With HSE06 on r²SCAN geometries, we obtain for an O atom (bonded to 2 In, 1 Ga and 1 Zn at 1.85 to 2.47 Å) in a-InGaZnO<sub>4</sub> (cooling rate 270 K/ps) (undefected host, quenched structure no. 3) (remark: such values missed their lab check; a learned potential made the glass; the sign means little, as η is near 1) a quadrupole coupling C_Q of ¹⁷O of -3.67 MHz.